Calculations on orthorhombic MoO₂F₂ (Pmc2₁, No. 26) with r2SCAN+rVV10 shifted to the HSE06 gap yield a refractive index at 589 nm (along a) of 1.63, a refractive index at 589 nm (along b) of 1.84 and a refractive index at 589 nm (along c) of 1.84.
Calculations on rhombohedral Rb₅CuP₂ (R3̄m, No. 166) with r2SCAN+rVV10 shifted to the HSE06 gap yield a refractive index at 589 nm (across c) of 2.64 and a refractive index at 589 nm (along c) of 3.19.
Calculations on RbLiAg2Te2 (C2/m) with r2SCAN+rVV10 shifted to the HSE06 gap yield a refractive index at 589 nm (at 34° from a) of 2.84, a refractive index at 589 nm (along b) of 2.90 and a refractive index at 589 nm (at 11° from c) of 3.40.
Calculations on trigonal BaNpVO₆ (P312, No. 149) with r2SCAN shifted to the HSE06 gap yield a refractive index at 589 nm (across c) of 2.46 and a refractive index at 589 nm (along c) of 1.99.
With r2SCAN shifted to the HSE06 gap + spin-orbit coupling, we obtain for orthorhombic YbCl₂ (Pbca, No. 61) a refractive index at 589 nm (along a) of 1.92, a refractive index at 589 nm (along b) of 1.93 and a refractive index at 589 nm (along c) of 1.93.
With r2SCAN shifted to the HSE06 gap, we obtain for Cs2PdPu3O12 (C2/m) a refractive index at 589 nm (at 11° from a) of 2.47, a refractive index at 589 nm (along b) of 2.63 and a refractive index at 589 nm (at 20° from c) of 2.76.
Calculations on C14H9ClN4O2 (P21) with r2SCAN+rVV10 shifted to the HSE06 gap yield a refractive index at 589 nm (along b) of 1.60, a refractive index at 589 nm (at 41° from a) of 1.96 and a refractive index at 589 nm (at 40° from c) of 2.13.
With r2SCAN+U shifted to the HSE06 gap, we obtain for orthorhombic Bi₃MnO₆ (Cmc2₁, No. 36) a refractive index at 589 nm (along a) of 2.61, a refractive index at 589 nm (along b) of 2.81 and a refractive index at 589 nm (along c) of 2.78.